Computed values

Calculations on an O atom (bonded to 2 In and 1 Ga at 1.78 to 2.11 Å) in amorphous InGaZnO$_4$ cooled from the melt at 270 K/ps (defect-free, quenched sample 7) with HSE06 on r2SCAN geometries (remark: such values missed their lab check; a learned potential made the glass) yield a ¹⁷O C_Q of 5.29 MHz.